First-principles data

crystal  space group  system  functional  remark  result  lab value
rock-salt LiCl  -  -  r2SCANh  of the electrons alone, at long wavelengths  n 1.67; optical anisotropy Δn 0.000  refractive index = 1.662 (at 589 nm, 298 K)
BaNd2CuO5  P4/mbm  -  RPBE  of the electrons alone, at long wavelengths  n 2.36; optical anisotropy Δn 0.143  -
scheelite-type SrMoO4  I41/a  -  BLYP  of the electrons alone, at long wavelengths  n 1.86; optical anisotropy Δn 0.00305  refractive index = 1.91 (at 589 nm)
diamond cubic Si  Fd-3m, cubic  -  DFT (r2SCAN)  of the electrons alone, at long wavelengths  n 3.39  refractive index = 3.45 (300 K)
manganocolumbite (MnNb2O6)  -  -  PBE+U  of the electrons alone, at long wavelengths  n 2.32; optical anisotropy Δn 0.143  -
rock-salt RbF  -  -  r2SCAN+D3  of the electrons alone, at long wavelengths  n 1.43; optical anisotropy Δn 0.000  refractive index = 1.397 (at 589 nm)
scheelite-type PbWO4  I41/a, tetragonal  -  DFT (r2SCAN)  of the electrons alone, at long wavelengths  n 2.14; optical anisotropy Δn 0.0620  refractive index = 2.2 (single crystal, at 510 nm), size of the birefringence = 0.08 (stolzite, at 589 nm)
K2Mo3O10 (potassium molybdenum oxide)  C2/c, monoclinic  -  hybrid DFT (HSE06)  of the electrons alone, at long wavelengths  n 1.69; optical anisotropy Δn 0.0767  -
rock-salt CaSe  Fm-3m, cubic  -  B3LYP  of the electrons alone, at long wavelengths  n 2.20; optical anisotropy Δn 0.000  refractive index = 2.274 (B1, at 589 nm)
LiMnPO4  Pnma, orthorhombic  structure from r2SCAN with the rVV10 vdW correction  hybrid DFT (HSE06)  on the structure from r²SCAN+rVV10, of the electrons alone, at long wavelengths  n 1.68; optical anisotropy Δn 0.0146  refractive index = 1.669 (lithiophilite, olivine type, at 589 nm, least principal value, natural mineral), size of the birefringence = 0.01 (lithiophilite, single crystal, at 589 nm)
Bi2ZnB2O7  Pba2  -  DFT (r2SCAN)  of the electrons alone, at long wavelengths  n 2.07; optical anisotropy Δn 0.0692  -
bromargyrite (AgBr)  -  -  PBE0  of the electrons alone, at long wavelengths  n 2.18; optical anisotropy Δn 0.000  refractive index = 2.25 (bromyrite, at 589 nm, cubic)
BaNd2Ti3O10 (barium neodymium titanium oxide)  P21/m, monoclinic  -  HSEsol  it relaxed far from the starting structure; of the electrons alone, at long wavelengths  n 2.13; optical anisotropy Δn 0.0542  -
rock-salt SrS  Fm-3m  on the r2SCAN+rVV10 structure  hybrid DFT (HSE06)  on the structure from r²SCAN+rVV10, of the electrons alone, at long wavelengths  n 2.05; optical anisotropy Δn 0.000  refractive index = 2.107 (B1, at 589 nm)
corundum-type Mg4Ta2O9  -  -  BLYP  of the electrons alone, at long wavelengths  n 1.94; optical anisotropy Δn 0.0193  -
gamma-CuBr  -  at the r2SCAN+D4 geometry  DFT (r2SCAN)  of the electrons alone, at long wavelengths  n 2.26; optical anisotropy Δn 0.000  refractive index = 2.152 (at 532 nm)